DFT results

Task: estimate the HSE result for BaGeWO6 (P-31c).
Answer: calculated minimum direct energy gap 3.84 eV, bandgap calculated with spin–orbit coupling (SOC) 3.81 eV and calculated lowest direct bandgap including spin-orbit interaction 3.81 eV

Task: estimate the r²SCAN result for Co3NiB4 (Pm).
Answer: average Bader volume per Co atom 8.7 Å3, average Bader volume per Ni atom 8.8 Å3 and average Bader volume per B atom 6.6 Å3

Q: What does r2SCAN+U give for Co2O(PO4) (C2/c)?
A: The elastic constant C44 is 59.7 GPa, the elastic constant C55 is 89.9 GPa, the elastic constant C66 is 57.3 GPa, the elastic constant C15 is -5.5 GPa, the elastic constant C25 is -5.7 GPa and the elastic constant C35 is -4.0 GPa.

Q: What does r²SCAN give for Ba4Pd3ThO12 (R-3m)?
A: The number of 5f electrons per thorium atom in filled states is 0.8, the centroid of the occupied Th 5f PDOS (E_VBM = 0) is -1.89 eV, the number of 2p electrons per oxygen atom in filled states is 5.0 and the centroid of the occupied O 2p PDOS (E_VBM = 0) is -2.33 eV.